DFT results

PBE0-D3(BJ)/SMD//B3LYP-D4 gives the aqueous oxidation of the Si-Si bond of SiH(GeH3)2-SiH3 (a cluster model of SiGe) by HO2⁻ (stepwise oxidative pathway, 1 M etchant, 3 added explicit waters) (remark: this method missed its lab check) a G_rel of the reactant complex (RC) at 25 °C, with the infinitely separated reactants set to zero of 32.5 kJ/mol, a ΔG‡(TS1) vs. separated reactants (Si–O formation, 25 °C) of 41.1 kJ/mol, a Gibbs energy of the uncleaved intermediate referenced to infinitely separated reactants at 25 °C of 22.4 kJ/mol, a free energy of the second transition state (formation of the Si-O bond with cleavage of the Si-Si and O-O bonds) with respect to the isolated reactants at 25 °C of 49.7 kJ/mol and a ΔG(separated reactants → product complex) at 25 °C of -460.7 kJ/mol. r2SCAN gives the monoclinic P21/c phase of HfO2 with 6.25% substitutional W on the cation sublattice, compensated by vacancies on 3.12% of the same sublattice (zero stress, one Hf29W2O64 special quasirandom structure (SQS)) (remark: not checked against measurements) a computed band gap (counting any defect levels) of 2.79 eV. r2SCAN+rVV10 predicts that hexafluoroacetylacetone (enol) adsorbed on β-Si3N4(0001) with 6.0 F and 6.0 NH per nm² (coverage 0.67 × 10¹⁴ cm⁻², molecular state) has a deformation energy of the substrate of 0.01 eV, a ΔE_def of the adsorbate of 0.06 eV, an interaction energy of the deformed adsorbate and surface of -0.71 eV and a non-local van der Waals contribution to the adsorption energy of -0.41 eV. HSE06 gives Cu on Si's site in diamond cubic Si (space group Fd-3m) a minimum Cu–Si interatomic distance in charge state -2 of 2.25 Å and a Cu displacement from the ideal lattice site, charge state -2 of 0.03 Å.